Simulation summary

crystal	symmetry	case	functional	remark	result
sapphire (Al2O3)	-	Pt atom occupying an Al lattice site, charge state +1, free-carrier scattering neglected, defect concentration 1 × 10²⁰ cm⁻³	PBEsol (partly with r2SCAN force constants) + T-matrix and Boltzmann transport	the same calculation in r2SCAN missed its lab check on dopants that give free carriers; the defect's scattering is probably a little low	mean phonon-defect scattering rate τ⁻¹ at 2 THz from the force-constant perturbation V_K alone 0.32 ns⁻¹; mean phonon-defect scattering rate τ⁻¹ at 3 THz from the force-constant perturbation V_K alone 1.7 ns⁻¹; mean phonon-defect scattering rate τ⁻¹ at 4 THz from the force-constant perturbation V_K alone 5.3 ns⁻¹; mean phonon-defect scattering rate τ⁻¹ at 6 THz from the force-constant perturbation V_K alone 25 ns⁻¹; mean phonon-defect scattering rate τ⁻¹ at 8 THz from the force-constant perturbation V_K alone 40 ns⁻¹; mean phonon-defect scattering rate τ⁻¹ at 12 THz from the force-constant perturbation V_K alone 96 ns⁻¹
pristine NiAl (110) facet	-	surface Ni atom (bonded to 6 Al and 4 Ni, and to Sn of the adsorbate; 0.1 Å below the adsorbate-free surface's top heavy atom) beside intact adsorbed Sn(NMe2)4, surface concentration Γ = 1.08 nm⁻²	r2SCAN on r2SCAN+rVV10 geometries	partly dissociated, with a bond stretched by over 18%	initial-state Bader charge of Ni (no core hole) -1.74 e; Bader charge on core-ionised Ni, counting the hole's positive charge -0.97 e
alpha-quartz SiO2	P3221	As atom occupying a Si lattice site, total spin moment of 0 μB in the +1 charge state and 1 μB in the 0 charge state	HSE06	one charge is never the lowest (negative U)	total mass-weighted distortion ΔQ (+1/0) 5.18 amu^½ Å; largest single-atom relaxation between charge states +1 and 0 0.56 angstrom
monoclinic (P21/c) Hf0.5Zr0.5O2 with Ge on 6.25% of the cation sites and uncompensated vacancies on 1.56% of the O sites	-	stress-free, one quasi-random Hf15Zr15Ge2O63 cell	HSE06 on r2SCAN+rVV10 geometries	not checked against measurements	energy relative to the polar orthorhombic Pca2_1 phase -58.7 meV per formula unit
gaseous WCl2Br2⁻	-	quartet, anion of: dibromodichlorotungsten	ωB97X-D3(BJ)	-	W–Cl distance (center to ligand) 2.338 angstrom; W–Br distance (center to ligand) 2.480 angstrom; angle subtended at W by two Br atoms 92 deg; Br–W–Cl valence angle 119 deg; angle subtended at W by two Cl atoms 91 deg
gaseous Ru(Me-amd)2	-	name: bis(N,N'-dimethylacetamidinato)ruthenium	ωB97M-V//ωB97X-D3(BJ)	the singlet is spin-contaminated, so the true gap is probably about twice this	singlet–triplet splitting ΔE_ST (singlet minus triplet, no ZPE) 0.33 eV
Sc4C3	I-43d	-	optB88-vdW//rev-vdW-DF2	not checked against measurements	formation energy from the elements -0.64 eV/atom
N-for-S substitution in a suspended 2H Janus MoSSe monolayer	-	-	dielectric-dependent range-separated hybrid r2SCAN	-	most positive stable charge state 1 e; minimum stable charge state -1 e
β-Si3N4	-	native Si interstitial, total spin moment of 1 μB in the -1 charge state and 0 μB in the -2 charge state	HSE06	-	(1−/2−) defect level above the top of the valence band 4.58 eV; (1−/2−) defect level below the bottom of the conduction band 1.19 eV
clean Si(001)-2×1 whose outermost atomic layer is Ge	-	reaction SiH3CH3(g) → SiH2CH3* + H* (dissociative adsorption) at the two atoms of one dimer (bare Ge and bare Ge), periodic surface cell, 2.36 nm²	transition-state theory on RPBE//r2SCAN+rVV10	r2SCAN+rVV10 missed its lab check on barriers	log10 of the reaction rate per free site in s⁻¹ from the gas at 1 Torr and 400 °C -4.0; log10 of the reaction rate per free site in s⁻¹ from the gas at 1 Torr and 600 °C -2.5; log10 of the reaction rate per free site in s⁻¹ from the gas at 1 Torr and 800 °C -1.6; log10 of the reaction rate per free site in s⁻¹ from the gas at 1 Torr and 1000 °C -0.9
free-standing (011) slab of polar orthorhombic (Pca21) ZrO2 with 8 cation layers	-	spontaneous polarization along c, positive termination takes up 2 OH⁻ and negative termination 2 H⁺, both per 38 Å²	r2SCAN+rVV10	not checked against measurements	interlayer spacing between cation layers 1 and 2 (numbered from the positively polarized surface) 1.530 angstrom; interlayer spacing between cation layers 2 and 3 (numbered from the positively polarized surface) 1.845 angstrom; interlayer spacing between cation layers 3 and 4 (numbered from the positively polarized surface) 1.708 angstrom; interlayer spacing between cation layers 4 and 5 (numbered from the positively polarized surface) 1.731 angstrom; interlayer spacing between cation layers 5 and 6 (numbered from the positively polarized surface) 1.727 angstrom; interlayer spacing between cation layers 6 and 7 (numbered from the positively polarized surface) 1.810 angstrom
hydroxylated m-HfO2(-111) with 2.3 terminal and 2.3 bridging OH groups per nm²	-	band of the skeletal bend at W bonded to five F and two O (mixed with the Hf-F stretch of F bonded to Hf and W; the highest in wavenumber of 3 such; one mode per cell) at the reacting site after the step O-H* + WF6 → O-WF5* + HF, supercell cross-section 1.3 nm²	PBEsol	not checked against measurements; the product may have lower forms; rough, from few k-points	sum of the two in-plane components of the infrared intensity per cell 25 km/mol
gaseous Pd(allyl)	-	name: (allyl)palladium	ωB97M-V without VV10//ωB97X-D3(BJ)	not checked against measurements	static isotropic electronic polarizability α_iso 10.5 Å³
H2SO4-assisted Si(NH2)2(OH)-NHSiH3 + H2O reaction (aqueous Si–N cleavage, silicon nitride cluster model)	-	explicit solvation by 3 extra waters, 1 molar etchant in preassociated form, associative channel	LC-ωPBE-D3(BJ)/SMD//B3LYP-D4	this method missed its lab check; in ωB97M-V/SMD it lies below a neighboring minimum, so is no barrier from that side	relative free energy of the second transition structure (H transfer) at 25 °C, with the sum of the isolated reactants set to zero -68.5 kJ/mol; Gibbs free energy of the fourth transition state (H transfer) relative to the separated reactants at 25 °C -65.9 kJ/mol
Si2ON2	Cmc21	Ag on Si's site	HSE06	-	highest stable charge state 1 e; lowest thermodynamically stable charge state -3 e
magnesium at the coincidence-lattice interface of aluminum (111) with the titanium-terminated (111) face of TiN	-	on the most loosely packed Al site, 0.90 nm²/solute, 13:12 matched surface cells, rotated 16.1°, TiN strained by -1.7%/-1.7%	r2SCAN	not checked against measurements; an idealized interface, with no sites tried inside the TiN	segregation energy from substitutional solution in bulk aluminum (negative when the solute is bound) 0.28 eV
single gas-phase pair of neutral Ag and Tl atoms	-	lowest electronic state found, head-on collision, vs. center-of-mass energy	scalar-relativistic LDA	not checked against measurements; lacks spin-orbit coupling, which matters here	r_min at 1 eV 2.017 angstrom; r_min at 3 eV 1.927 angstrom; r_min at 10 eV 1.754 angstrom; r_min at 30 eV 1.540 angstrom; r_min at 100 eV 1.268 angstrom
abstraction reaction NbBr5 + H → NbBr4 + HBr in the gas phase	-	-	CCSD(T)//ωB97X-D3(BJ)	the same calculation in ωB97M-V missed its lab check on transition metals' reaction enthalpies	heat of reaction ΔH at 298 K -157.5 kJ/mol
Ga2O3 with an amorphous structure	-	metal with a share of the trapped electrons at an O vacancy holding one H (charge -1; with two electrons trapped on metals)	r2SCAN ΔSCF	not checked against measurements; a learned potential made the glass; without the cell's charged background, about 0.2 eV higher per unit of positive charge; some sites include a lasting rearrangement of the glass; most sites are probably less stable than at charge +1	mean Ga 2p core-level binding-energy shift over 22 Ga sites (relative to the Ga mean in the defect-free film) -0.39 eV; minimum Ga 2p core-level shift (CLS) across 22 Ga sites, referenced to the mean Ga binding energy in the defect-free film -1.34 eV; highest gallium 2p binding-energy shift among the 22 sites occupied by gallium, with that element's mean in the defect-free film taken as zero -0.02 eV
elementary step CH2NH* → CHNH* + H* at the Al/Sc-terminated (111) surface of Al3Sc	-	-	harmonic transition-state theory on optB88-vdW//rev-vdW-DF2	the same calculation in rev-vdW-DF2 missed its lab check on barriers	log10 k_fwd (s⁻¹) at 200 °C 7.0; log10 k_fwd (s⁻¹) at 300 °C 8.0; log10 k_fwd (s⁻¹) at 400 °C 8.7; log10(k_rev/s⁻¹) at 300 °C, per site at unit coverages 8.1; log10 γ at 300 °C, γ = reaction probability per gas-surface collision 0.0
halite-type AlN with scandium replacing 4.17% of the host cations	-	relaxed lattice parameters and positions (zero stress), one Al46Sc2N48 SQS, no configurational averaging	r2SCAN+rVV10	-	effective coordination number of aluminum 6.0; mean bond length around Al 2.024 angstrom; effective coordination number of scandium 6.0; mean bond length around Sc 2.117 angstrom; effective coordination number of nitrogen 6.0; mean bond length around N 2.027 angstrom
OBO on the (111) surface of rhodium	-	-	r2SCAN+rVV10//rev-vdW-DF2	the same calculation in rev-vdW-DF2 missed its lab check; the slab's lower magnetic state isn't used	formation energy referenced to gas-phase H2O, BH3 and H2 -2.54 eV
amorphous indium gallium zinc oxide with an atomic ratio of In:Ga:Zn = 3:2:1	-	In atom (bonded to 4 O; to 5 O without the defect; 2.53 Å from the defect) at an O vacancy (charge +2; the missing O was bonded to 3 In and 1 Ga; nearest metals In at 2.1 Å, In at 2.5 Å, In at 2.5 Å, Ga at 2.8 Å and Ga at 3.7 Å)	HSE06 on r2SCAN geometries	such values missed their lab check, which had only other elements; a learned potential made the glass	quadrupole coupling constant C_Q of ¹¹⁵In 239 MHz
aqueous Si(NHSiH3)2(OH)-OSiH3 + HF reaction (Si–O cleavage, silicon oxynitride cluster model)	-	explicit solvation by 3 further H2O, 1 mol dm⁻³ etchant, by an associative mechanism	PBE0-D3(BJ)/SMD//B3LYP-D4	this method missed its lab check; in ωB97M-V/SMD it lies below a neighboring minimum, so is no barrier from that side	relative free energy of the second transition structure (H transfer) at 25 °C, with the sum of the isolated reactants set to zero 42.5 kJ/mol
decomposition of surface-bound COOH to surface-bound CO and OH on silicon-terminated C54-TiSi2(111)	-	-	harmonic transition-state theory on RPBE//rev-vdW-DF2	-	log10 k_fwd (s⁻¹) at 200 °C 7.8; log10 k_fwd (s⁻¹) at 300 °C 8.9; log10 k_fwd (s⁻¹) at 400 °C 9.7; log10(k_rev/s⁻¹) at 300 °C, per site at unit coverages -2.9
amorphous indium gallium zinc oxide with an atomic ratio of In:Ga:Zn = 2:1:3	-	O atom (bonded to 2 In and 2 Zn; 2.65 Å from the defect) at an O vacancy (charge 0; the missing O was bonded to 1 In, 2 Ga and 1 Zn; nearest metals Ga at 1.5 Å, In at 1.9 Å, Zn at 2.0 Å, Ga at 2.4 Å and In at 3.2 Å)	LAK on r2SCAN geometries	such values missed their lab check; a learned potential made the glass	¹⁷O quadrupolar coupling constant C_Q 3.12 MHz
MgO	-	P atom occupying an O lattice site, lowest-energy configuration for each charge state	DD-r2SCAN	the supercell may bias an open shell's anisotropy; not checked against measurements	dE_f/dε for biaxial strain in the (001) plane, tension positive, q = 0 -324 meV/%; strain derivative of the defect formation energy for uniaxial stress along [110] (tensile strain positive), charge state 0, minimum over defect orientations -182 meV/%; maximum ∂E_form/∂ε over orientations, uniaxial tension along [110] with lateral relaxation, charge state 0 -122 meV/%
(benzene)(1,3-cyclohexadiene)ruthenium adsorbed on bare Cu2O(111)	-	not dissociated, surface concentration 0.81E14 cm-2	RPBE-D3//r2SCAN+rVV10	not checked against measurements; partly dissociated, with a bond stretched by over 18%	ΔE_ads (negative means binding) -1.98 eV
Si	Fd-3m	(111) cleavage through a layer of interstitial H, Γ_H = 15.61 nm⁻² (2 per primitive 2D cell), cell charge q = 0, cleaved between atomic planes spaced by 2.36 Å	r2SCAN	not checked against measurements; the guests by themselves already part the crystal	change in rigid work of separation per H atom relative to the pure crystal -1.27 eV; critical cleavage stress σ_c for rigid separation 0.05 GPa; change in peak cohesive stress (σ_max − σ_max,pure)/σ_max,pure -99.8 %
RhCp(CO) adsorbed on Al/Rh-terminated RhAl(110)	-	-	rev-vdW-DF2	this method missed its lab check	ΔE_form (ref. Rh(s), CH4(g), H2O(g), H2(g)) 5.98 eV
NbC	Fm-3m	(111) CTB centred on an anion layer	RPBE on r2SCAN geometries	not checked against measurements	fault energy per unit area 599 mJ/m²
Sc-doped layered hexagonal AlN (41.7% of cation sites, layers held flat)	-	epitaxially strained to the (0001) plane of the wurtzite phase at -3% biaxial strain, single Al28Sc20N48 SQS	r2SCAN+rVV10	not checked against measurements	relative energy with respect to the wurtzite film 397.9 meV per formula unit